Computed values

We ran RPBE on Mg2GeSiO6 (space group Cc, No. 9) (+1.5% shear, axes [100] and [010]) and found that its conduction-band effective mass is 0.46 m0.